Computed values

[HSE06-D3(BJ)//r2SCAN+rVV10] H-covered Ge(001) with 2×1 reconstruction, in which the first atom is dimerized with one P atom, reaction H* + H* → H2(g) (recombinative desorption) at neighbouring atoms of two dimers in one row (Ge-H and Ge-H), no H on P, 2.56 nm² cell (remark: not checked against measurements): reaction energy with products at infinite separation = 1.53 eV, reaction energy ΔE before by-product desorption, products adsorbed = 1.43 eV, energy cost of desorbing the gaseous product from the surface = 0.10 eV
[RPBE//rev-vdW-DF2] the reaction AlH2(N(CH3)3)* → AlH2* + N(CH3)3* on Mo(110) (remark: this method puts whole depositions too far uphill): ΔE of reaction with adsorbates at infinite separation = 0.77 eV
[RPBE//rev-vdW-DF2] CCHCHCHCCHCHC* → CCHCHCHC* + CHCHC* on Rh(111) precovered with 3.0 I atoms/nm², 1.01 nm² cell (remark: not checked against measurements): ΔE of reaction with adsorbates at infinite separation = -0.72 eV
[rev-vdW-DF2] reaction Ru(cymene)* → Ru* + cymene* on Ru(0001), cymene: p-cymene (remark: this method puts whole depositions too far uphill): ΔE of reaction with adsorbates at infinite separation = -0.30 eV